Calculated properties

Within GGA-PBEsol, tetragonal Fe3B2 in P4/mbm, No. 127 is found to have a calculated energy band gap of 0.0 eV.

The (100) surface of CaRhSb2 in P4/nmm (6.5 Å film) was studied in GGA-PBEsol, where its calculated energy band gap equals 0.0 eV.

Within HSE06+D3(BJ), a two-dimensional structure of monoclinic AsP3 in Cm, No. 8 (layer count 1) is found to have a calculated energy band gap of 2.5 eV.

Within r²SCAN, the tetragonal BaNi2SnSb (100) surface in P4/nmm, No. 129 (slab thickness = 9.0 Å) is found to have a calculated energy band gap of 0.0 eV.

Within HSE, the (001) surface of Ca5Pt2 in C2/c (11.2 Å film) is found to have a calculated energy band gap of 0.0 eV.

Ir2Rh3 in P21/m was studied in HISS+SOC, where its calculated energy band gap equals 0.0 eV.

monoclinic NiPd7B4 in Cm, No. 8 was studied in r²SCAN, where its calculated energy band gap equals 0.0 eV.

Within HSE, rhombohedral potassium niobium oxide in R3m, No. 160 is found to have a calculated energy band gap of 3.9 eV.